Simulation summary

Q: What does DFT-HSE06 give for Zr3Pt in Pm-3n, #223?
A: The lowest optical phonon frequency at Γ (imaginary shown as negative) is 94.61 cm⁻¹.

Q: What does HISS+SOC give for BaZnOSe in P3m1, #156 (in the BaZnOTe lattice)?
A: The calculated Eg is 2.8 eV.